r²SCAN run on Al1 Ca1 Ir2 Ta1 in I-4m2 finished: Ca 3d projected DOS at the Fermi level (states/eV per Ca atom) = 0.36, Ta 5d projected DOS at the Fermi level (states/eV per Ta atom) = 0.92, Ir 5d projected DOS at the Fermi level (states/eV per Ir atom) = 0.40, Al 3p projected DOS at the Fermi level (states/eV per Al atom) = 0.56
r²SCAN run on As4 V5 in I4/m finished: incompressibility = 92 GPa
r²SCAN run on As2 Ga1 Ti5 in I4/mcm finished: width of the photon-energy range with hyperbolic dispersion = 0.00 eV, mean ε2 over 800–2500 nm (interband only, no Drude term) = 39
r2SCAN+U run on C1 Mn1 Na1 O7 P1 in P2₁ finished: valence-band separation E_v1 − E_v2 within the VBM spin channel = 0.00 eV
r²SCAN run on F6 Ga1 In1 Rb2 in R-3 finished: Ga–F nearest-neighbor distance = 1.90 Å, In–F nearest-neighbor distance = 2.62 Å, Rb–F nearest-neighbor distance = 2.87 Å
r²SCAN run on Sr1 Zn4 in I4/mmm finished: reflectivity (450 nm) = 70 %, reflectivity (550 nm) = 71 %, reflectivity (633 nm) = 71 %, reflectivity (650 nm) = 74 %
r²SCAN run on B1 Co1 Rh2 Sc1 in P4/mmm finished: ε″ (interband, 3 eV) = 16, ε″ (interband, 5 eV) = 9.4
r²SCAN run on As2 In2 O7 Rb2 in P-3m1 finished: m_e* in the ab plane = 0.95 m0, c-axis electron effective mass = 0.99 m0